## α-Al2O3 (R-3c), Mo on Al's site
DFT (r2SCAN) results
Bader charge of the Mo atom in charge state -3: 0.12 e

## cubic gallium antimonide, Mo interstitial
r²SCAN+rVV10 results
Bader charge of the Mo atom in charge state +1: 0.40 e
Bader charge of the Mo atom in charge state 0: 0.28 e